r2SCAN run on Al2AuPd4Y in I4/mmm, #139 finished: average Y Bader charge = 1.78 e, average Pd Bader charge = -1.20 e, average Au Bader charge = -0.78 e, average Al Bader charge = 1.91 e
r2SCAN run on CaGeO3 in R-3 finished: average Ca Bader charge = 1.59 e, average Ge Bader charge = 2.50 e, average O Bader charge = -1.36 e